Calculated properties

When B2LaRu (No. 63) is calculated with r²SCAN, the avg. Bader vol. (La) is 21.6 Å³, the avg. Bader vol. (Ru) is 20.4 Å³ and the avg. Bader vol. (B) is 7.9 Å³.
When BaCu2Sb2 (No. 129) is calculated with r²SCAN, the avg. Bader vol. (Ba) is 25.9 Å³, the avg. Bader vol. (Cu) is 16.6 Å³ and the avg. Bader vol. (Sb) is 29.5 Å³.